Crystal & Symmetry & Theory & Theoretical VBM–CBM gap [eV] \\
\hline
InBPAs & Pmm2, #25 & r²SCAN+D4 & 0.00 \\